DFT results

## cubic Ga2Ni6Y3 in Im-3m, r2SCAN-relaxed structure
LAK results
mean Fermi velocity: 2.43 ×10⁵ m/s

## tetragonal Sn3NiSr in I4mm, r2SCAN-relaxed structure
hybrid DFT (HSE06) results
mean Fermi velocity: 8.48 ×10⁵ m/s

## cubic TlLi3 in Fm-3m, r2SCAN-relaxed structure
LAK results
mean Fermi velocity: 9.91 ×10⁵ m/s

## δ-YH2 in Fm-3m, r2SCAN structure
DFT (r2SCAN) results
mean Fermi velocity: 6.93 ×10⁵ m/s

## primitive tetragonal Rh4YB4, r2SCAN-relaxed structure
DFT (r2SCAN) results
mean Fermi velocity: 3.93 ×10⁵ m/s

## tetragonal BeIr5Mg2B2 in P4/mbm, r2SCAN-relaxed structure
hybrid DFT (HSE06) results
mean Fermi velocity: 8.41 ×10⁵ m/s

## Pd2Tl in Pnma, r2SCAN structure, axes b < a < c
DFT (PBEsol) results
mean Fermi velocity: 6.23 ×10⁵ m/s

## trigonal CuNiSb2 in P-3m1, r2SCAN-relaxed structure
DFT (r2SCAN) results
mean Fermi velocity: 9.19 ×10⁵ m/s

## skutterudite Os4LaAs12, r2SCAN-relaxed structure
DFT (PBEsol) results
mean Fermi velocity: 2.81 ×10⁵ m/s

## orthorhombic PbMgCa in Pnma, geometry optimized at the r²SCAN level, axis convention b < a < c
LAK results
remark: its Fermi surface is small, so slight doping could change this greatly
mean Fermi velocity: 3.26 ×10⁵ m/s

## ZrP2 in Pnma, r2SCAN structure, axes b < a < c
DFT (PBEsol) results
mean Fermi velocity: 5.48 ×10⁵ m/s

## tetragonal Pd2LaAs2 in I4/mmm, r2SCAN-relaxed structure
DFT (r2SCAN) results
mean Fermi velocity: 6.59 ×10⁵ m/s

## monoclinic Ir4Si5 in P21/m, geometry optimized at the r²SCAN level, axis convention b < a < c
DFT (r2SCAN) results
mean Fermi velocity: 7.38 ×10⁵ m/s

## cubic Pd6Ca5Ge6 in Im-3m, r2SCAN-relaxed structure
DFT (r2SCAN) results
mean Fermi velocity: 6.69 ×10⁵ m/s

## Cu2Al3 in P-3m1, r2SCAN structure
DFT (PBEsol) results
mean Fermi velocity: 10.2 ×10⁵ m/s

## TaNi2 in I4/mmm, r2SCAN structure
DFT (r2SCAN) results
remark: the lattice has imaginary phonons at 295 K in one or more functionals
mean Fermi velocity: 4.98 ×10⁵ m/s